Computed values

Crystal	Space group	Method	Result
rhombohedral Bi6TeO12	No. 148	r2SCAN+rVV10	density 8.97 g/cc; energy relative to competing phases 17 meV atom⁻¹; cohesive energy of the solid 4.05 eV/atom
trigonal Pt2InSe3	No. 164	DFT (r2SCAN)	density 9.47 g/cc; energy relative to competing phases 13 meV atom⁻¹; cohesive energy of the solid 4.07 eV/atom; N(EF) 0.23 per eV per atom
monoclinic CaC (calcium monocarbide)	No. 12	vdW-DF-cx	density 1.99 g/cc; energy relative to competing phases 135 meV atom⁻¹; N(EF) 0.52 per eV per atom
tetragonal BaInAs	No. 129	r2SCAN+rVV10	density 5.25 g/cc; energy relative to competing phases 135 meV atom⁻¹; cohesive energy of the solid 3.53 eV/atom; N(EF) 0.24 per eV per atom
sodalite-type Cd4Al6O12Te	-	DFT (r2SCAN)	density 4.27 g/cc; energy relative to competing phases -15 meV atom⁻¹; cohesive energy of the solid 5.25 eV/atom
monoclinic La2BiO5	No. 14	DFT (r2SCAN)	density 7.31 g/cc; energy relative to competing phases 82 meV atom⁻¹; cohesive energy of the solid 5.77 eV/atom; N(EF) 0.06 per eV per atom
hexagonal HfNiGa	No. 189	DFT (r2SCAN)	density 11.24 g/cc; energy relative to competing phases -66 meV atom⁻¹; cohesive energy of the solid 5.31 eV/atom; N(EF) 0.25 per eV per atom
orthorhombic Sr3Bi2O	No. 63	DFT (r2SCAN)	density 6.20 g/cc; energy relative to competing phases 35 meV atom⁻¹; cohesive energy of the solid 3.77 eV/atom; N(EF) 0.15 per eV per atom
Ag3FeV2O8	C2/c	r2SCAN+U	density 5.63 g/cc; energy relative to competing phases -4 meV atom⁻¹
NdBiO2Cl2	P4mm	hybrid DFT (HSE06)	density 6.78 g/cc; energy relative to competing phases 3 meV atom⁻¹
tetragonal Na4CrO5	No. 79	DFT (r2SCAN)	density 3.13 g/cc; energy relative to competing phases 34 meV atom⁻¹; cohesive energy of the solid 4.02 eV/atom
orthorhombic Y3MgAl	No. 63	DFT (r2SCAN)	density 3.92 g/cc; energy relative to competing phases 13 meV atom⁻¹; cohesive energy of the solid 3.77 eV/atom; N(EF) 0.58 per eV per atom